We ran r²SCAN on PdAuGa (P-62m) and found that its small-sphere absorption in water over the 400–700 nm range is 15 μm²/μm³ and its small-sphere absorption in water over the 700–1350 nm range is 5.4 μm²/μm³.